When orthorhombic BiOS (Cmce) is calculated with optB86b-vdW (remark: with spin-orbit coupling), the energy relative to competing phases is 75 meV/atom.

We ran r2SCAN+rVV10 on monoclinic CuTlTe (P2$_{1}$/m) (remark: with spin-orbit coupling) and found that its energy relative to competing phases is 52 meV/atom.

We ran r2SCAN+rVV10 on NaAu2Sb2 (C2/m) (remark: with spin-orbit coupling) and found that its energy relative to competing phases is 33 meV/atom.

When Au2TiAl (Fm-3m) is calculated with r2SCAN+rVV10 (remark: with spin-orbit coupling), the energy relative to competing phases is 44 meV/atom.

We ran r2SCAN+rVV10 on monoclinic Pb$_{3}$B$_{2}$O$_{6}$ (C2/m) (remark: with spin-orbit coupling) and found that its energy relative to competing phases is 37 meV/atom.

When monoclinic Ta$_{2}$Hf$_{2}$C$_{3}$ (C2/m) is calculated with r2SCAN (remark: with spin-orbit coupling), the energy relative to competing phases is 43 meV/atom.

When tetragonal AlNi$_{6}$Mn (P4/mmm) is calculated with r2SCAN, the energy relative to competing phases is 11 meV/atom and the electronic density of states at the Fermi level N(E$_{F}$) is 0.53 per eV per atom.

When CsCl-type AuLu is calculated with r2SCAN (remark: with spin-orbit coupling), the energy relative to competing phases is 31 meV/atom.